First-principles data

[PET-OMat-S+D3(BJ) (machine-learned potential)] Cd6Se5S [P31m, No. 157]: average lattice thermal conductivity at 300 K = 5.385 W/(m·K), lattice thermal conductivity κ⊥ (normal to c) at 300 K = 5.084 W/(m·K), lattice thermal conductivity κL along c at 300 K = 5.987 W/(m·K), κl,avg (300 K, no isotope scattering) = 5.534 W/(m·K)
[MACE-MPA-0 (machine-learned potential)] CuBO2 [C2/m, No. 12]: volume per atom = 11.5 Å3/atom
[SevenNet-l3i5+D3(BJ) (machine-learned potential)] Zn2PbGeP4 [I-4, No. 82]: S-wave velocity of the polycrystalline material = 2.138 km s⁻¹, ΘD (elastic) = 256.0 K
[optPBE-vdW] Pb2ZnSnSe4 [P2/m, No. 10]: DOS within ~0.2 eV of EF = 0.069 states/eV per atom
[BEEF-vdW] Al3In3SbAs5 [Cm, No. 8] (remark: doubtful: the gap is so narrow that the bands may be inverted): directionally averaged hole effective mass (harmonic mean) = 0.095 m_e
[PBEsol] niobium digermanide (NbGe2) [I4/mmm, No. 139], keeping the VGe2 lattice (remark: without LO-TO splitting): highest phonon wavenumber at q = 0 (without LO–TO splitting) = 257 1/cm
[PBEsol] LiScIrP [F-43m, No. 216]: lowest zone-centre optic mode frequency (negative when imaginary) = 164.2 1/cm
[r²SCAN] TaPdZn2 [P4/mmm]: phonon-limited basal-plane resistivity at 300 K = 13.35 μΩ-cm, phonon-limited resistivity along the c axis at 300 K = 18.47 μΩ-cm, electron-phonon mass enhancement parameter λ = 0.382, conduction-electron mean free path at 300 K = 9.460 nm
[AM05] La4NiGa3 [Pmm2, No. 25]: calculated bandgap energy = 0.00 eV
[PBEsol] FeAsF6 [R-3, No. 148] (remark: not the ground state): formation energy from the elements = -2.03 eV per atom
[MACE-MPA-0 (machine-learned potential)] K2AcLaSe4 [P2/m, No. 10]: bulk modulus K = 30 GPa
[HSE06] In2SnPb [I-4m2, No. 119], +2% [010] uniaxial strain: calculated bandgap energy = 0.00 eV
[PBEsol] D022 niobium trialuminide [I4/mmm, No. 139], (110) biaxial strain, ε = -2.4% (remark: without LO-TO splitting): highest phonon wavenumber at q = 0 (without LO–TO splitting) = 404 1/cm
[HSE06] NaYIn2Cl6 [R3, No. 146]: bulk modulus K = 15 GPa
[r²SCAN] Na3H2F [I4/mmm]: volume per atom = 13.1 Å3/atom
[r2SCAN+D3(BJ)] MgZnSn2O6 [Imm2, No. 44] (remark: doubtful): directionally averaged hole effective mass (harmonic mean) = 1.362 m_e
[BLYP] VRh [Pm-3m, No. 221]: total magnetic moment per atom = 0.94 Bohr magnetons per atom
[BEEF-vdW] Sb2Te2O7 [C2/m, No. 12] (remark: doubtful): directionally averaged hole effective mass (harmonic mean) = 1.221 m_e
[HISS] SiGeO4 [Cm]: calculated bandgap energy = 7.80 eV
[LDA] ordered Sn0.2Si0.8 [C2/m, No. 12] (remark: doubtful: it includes the strain energy of another functional's geometry): formation energy from the elements = 0.09 eV per atom
[LDA] Mn4Pd3Cu [P4/mmm] (remark: not the ground state; doubtful): DOS within ~0.2 eV of EF = 0.630 states/eV per atom, DOS spin polarization near EF = -54.65 %
[PBEsol+D3(BJ)] LaCuAl2Ga [I4mm], +3% biaxial strain in the (001) plane, other dimensions held: DOS within ~0.2 eV of EF = 0.296 states/eV per atom, energy relative to the unstrained structure = 20.76 meV per atom, mean in-plane stress (negative in compression) = 5.662 GPa
[r²SCAN] ordered In0.8Ga0.2Sb [Imm2, No. 44]: lowest zone-centre optic mode frequency (negative when imaginary) = 37.82 1/cm, average lattice thermal conductivity at 300 K = 10.70 W/(m·K), κl,avg (300 K, no isotope scattering) = 10.76 W/(m·K)
[PBEsol] TaW2MoAs4 [Amm2, No. 38]: formation energy from the elements = -0.20 eV per atom
[r2SCAN+D3(BJ)] ZrTi3Si2Ge2 [Pm, No. 6]: DOS within ~0.2 eV of EF = 0.349 states/eV per atom
[PBEsol] RbLiZnS2 [C2/c, No. 15], (100) biaxial strain, ε = +3%: lowest zone-centre optic mode frequency (negative when imaginary) = 39.99 1/cm, mean high-frequency relative permittivity = 4.446, isotropically averaged refractive index n(λ → ∞) = 2.108
[r2SCAN+SOC] PtZn3 [I4/mmm, No. 139]: DOS within ~0.2 eV of EF = 0.215 states/eV per atom, ⟨vF⟩ = 9.715 10⁵ m/s
[PET-OMat-S (machine-learned potential)] SrCu2O2 [I4_1/amd, No. 141], +1% [001] uniaxial strain: volume per atom = 15.0 Å3/atom
[SG4] Y2ZnGa [Immm]: volume per atom = 21.9 Å3/atom
[r2SCAN+D4] Cu3SbSe4 [P-43m, No. 215]: DOS within ~0.2 eV of EF = 0.306 states/eV per atom
[PET-OMat-S (machine-learned potential)] WNi [Cmcm, No. 63]: formation energy from the elements = 0.02 eV per atom
[PBEsol] NaO [P63/mmc], at 1.5 GPa: lowest zone-centre optic mode frequency (negative when imaginary) = 108.0 1/cm, mean high-frequency relative permittivity = 2.706, isotropically averaged refractive index n(λ → ∞) = 1.645, linear birefringence (e-ray index minus o-ray index) = 0.185